## Pt₃TiTeSe₇ in Cm
rev-vdW-DF2 results
atomic volume: 22.1 Å³/atom

## Au₂SnSb in P4/mmm
PET-OMAD-S (machine-learned potential) results
atomic volume: 22.7 Å³/atom